Calculated properties

PBEsol predicts that LiMgAs (#62) has a hole effective mass (harmonic mean over directions) of 0.301 m0, a Voigt–Reuss–Hill shear modulus of 35.75 GPa and a VRH Young's modulus of 85.52 GPa.